{"compound": "MgBe2Te3", "space_group": "Cc, no. 9", "method": "HSE06", "calculated bandgap [eV]": 2.76}
{"compound": "NiAs-type MnSb(10-12) surface", "method": "r2SCAN", "WF [eV]": 4.38}
{"compound": "BaSrSiO4(101) surface", "space_group": "P2_1/m, no. 11", "method": "r2SCAN+rVV10", "surface formation energy [J m-2]": 0.77}
{"compound": "Hf2ZnC", "space_group": "P6_3/mmc, no. 194", "method": "r2SCAN", "bulk modulus K [GPa]": 133}